crystal & space group & functional & result \\
\hline
Ca2Pd4Ga3Si & P-4m2 & r2SCAN & states at the Fermi level per eV per atom of its element (Ca 3d) 0.45; states at the Fermi level per eV per atom of its element (Pd 4d) 0.30; states at the Fermi level per eV per atom of its element (Ga 4s) 0.067; states at the Fermi level per eV per atom of its element (Ga 4p) 0.60; states at the Fermi level per eV per atom of its element (Si 3p) 0.51 \\
Zr5CdPb3 & P6_3/mcm, hexagonal & r2SCAN & states at the Fermi level per eV per atom of its element (Zr 4d) 1.01; states at the Fermi level per eV per atom of its element (Cd 4d) 0.013; states at the Fermi level per eV per atom of its element (Pb 6s) 0.010; states at the Fermi level per eV per atom of its element (Pb 6p) 0.12 \\